Calculated properties

crystal  symmetry  system  theory  result
orthorhombic Rh₄Ti₂SiGe  Cmmm  +1.5% isotropic strain within the (001) plane  PET-OMat-S (machine-learned potential)  lowest optical phonon at the zone centre (negative if imaginary) -62.07 cm⁻¹
orthorhombic MoTaNb₂  Pmmm  fixed Nb₂WMo cell  PBEsol  density of states within about 0.2 eV of the Fermi level 1.089 states/eV per atom; mean Fermi velocity 5.578 10⁵ m/s